Calculated properties

PbRuO₃ (R3m) by PBE => density 9.227 g/cm³, mean distance to the nearest neighbour 2.089 Å, lattice constant a 5.650 Å, lattice constant c 6.958 Å, mean distance from the Ru site to its 3 nearest neighbours 1.976 Å
ZrGe₂SiO₈ (C2/m) by PBEsol => mean distance from the Zr site to its 6 nearest neighbours 2.068 Å
TiV₂NbO₈ (Cmm2) by PET-OMat-S (machine-learned potential) => volume 11 Å³ per atom
PbSiP₂ (R3m), under 2 GPa by rVV10 => volume 25 Å³ per atom
Zr₃Ni₅Si₈ (Pmm2), under 2 GPa by PBE => lattice constant a 3.867 Å, lattice constant b 6.884 Å, lattice constant c 8.350 Å, density 5.916 g/cm³, mean distance to the nearest neighbour 2.452 Å, mean distance from the Ni site to its first shell of neighbours 2.594 Å
SiGe (I-4m2), +3% uniaxial strain along [110] by PBEsol => energy relative to the unstrained cell 6.264 meV/atom, uniaxial stress, positive in tension 3.301 GPa
TiNiGe (Pnma), biaxially strained by +1.2% in the (010) plane by PBEsol => longest distance from Ni to its first shell of neighbours 3.007 Å, strain normal to the (010) plane -1.212 %
Nb₃AsP₂ (C2), +1.6% biaxial strain in (001), no Poisson relaxation by PBEsol => calculated band gap 0.0 eV